DFT results

According to DFT (r2SCAN), an O atom (bonded to 1 In, 1 Ga and 1 Zn; 3.93 Å from the defect) at an O vacancy (charge +2; the missing O was bonded to 1 In and 2 Ga; nearest metals In at 2.1 Å, Ga at 2.6 Å, Ga at 2.7 Å, Ga at 2.8 Å and Zn at 3.0 Å) in amorphous InGaZnO4 (remark: not checked against measurements; a learned potential made the glass; includes a lasting rearrangement of the glass; without the cell's charged background, about 0.2 eV higher per unit of positive charge; with the core hole its sign may differ) has an O 1s binding energy shift without final-state effects, relative to the O average in the defect-free film of -0.18 eV and an initial-state O 1s core-level binding energy shift relative to the same atom in the defect-free structure of 0.07 eV. According to r²SCAN+rVV10, bis(hexafluoroacetylacetonato)copper adsorbed on α-cristobalite SiO2(101) with 4.9 single silanols per nm² (coverage 0.61 per nm², intact) has a shortest bond from adsorbate Cu to surface O of 2.37 Å, a d_min(H···F) for O-H···F hydrogen bonds donated by the surface of 2.17 Å, a largest Δd(Cu-O) on adsorption of 0.034 Å and a largest Δd(C-F) on adsorption of 0.016 Å. At the r²SCAN+rVV10 level, the reaction Ru(tmm)(CO)3 → Ru(tmm)(CO)2* + CO (Ru(tmm)(CO)3 = tricarbonyl(trimethylenemethane)ruthenium) on OH-terminated amorphous HfO2 (6.7 OH nm⁻²) (1.19 nm² cell) (remark: this method missed its lab check on barriers; one patch of a glass that a learned potential made) shows an activation barrier relative to the adsorbed state of 1.57 eV and an ETS relative to the separated reactants of 0.71 eV. At the harmonic transition-state theory on r²SCAN+rVV10//rev-vdW-DF2 level, the reaction cyclo[CH2CH2CH2CHCH]* → cyclo[CH2CH2CHCHCH]* + H* on Al-terminated RuAl(100) (remark: the same calculation in rev-vdW-DF2 missed its lab check on barriers) shows a base-10 logarithm of the forward reaction rate constant in s⁻¹ at 200 °C of 4.0, a base-10 logarithm of the forward reaction rate constant in s⁻¹ at 300 °C of 5.6, a base-10 logarithm of the forward reaction rate constant in s⁻¹ at 400 °C of 6.7, a base-10 logarithm of the per-site reverse rate constant in s⁻¹ at 300 °C and unit coverages of 6.6 and a log10 of the fraction of gas-phase collisions with the surface that lead to reaction at 300 °C of -4.6. At the transition-state theory on r²SCAN+rVV10 level, tetrakis(tert-butoxo)hafnium adsorbed on a full inhibitor layer of pyridine (bound by pyridine → pyridine*; 2.5 per nm²) on bare Ru(0001) (1.57 nm² cell) (remark: not checked against measurements; with estimated vibrations) shows an Arrhenius activation energy Ea,des for desorption of the intact molecule, T = 250 °C of 1.12 eV, a log10 of the prefactor of molecular desorption in s⁻¹ at 250 °C of 20.8, a base-10 logarithm of the rate constant for desorption of the intact molecule in s⁻¹ at 150 °C of 7.5, a base-10 logarithm of the rate constant for desorption of the intact molecule in s⁻¹ at 250 °C of 10.1 and a base-10 logarithm of the rate constant for desorption of the intact molecule in s⁻¹ at 350 °C of 11.8. According to DD-PBE0 on HSE06 geometries, Cr on Si's site in beta-Si3N4 [P63/m] (charge -2, spin 2, about Cs symmetry, nucleus: Cr with 4 N at 1.94 to 2.00 Å, part of the defect and with the most spin) (remark: not checked against measurements; the sign means little, as η is near 1) has an eQV_zz/h at the ⁵³Cr nucleus of 37.5 MHz. According to HSE06 on r²SCAN geometries, C_Si at the (111) extrinsic stacking fault in Si [Fd-3m, cubic] (charge 0) (remark: not checked against measurements) has a ΔE_seg (site adjacent to the fault plane, nearest position, negative = segregation favored) of 0.018 eV and an E_seg at the most stable site near the fault, negative for binding of 0.001 eV. According to rev-vdW-DF2, C adsorbed on Si-terminated Mo3Si(110) (1.5 C atoms/nm², most stable site) has a C local vibrational mode (LVM) frequency, lowest of three, host frozen of 230 cm⁻¹, a median of the three carbon vibration frequencies in the rigid-lattice approximation of 491 cm⁻¹ and a largest of the three carbon vibration frequencies in the rigid-lattice approximation of 546 cm⁻¹.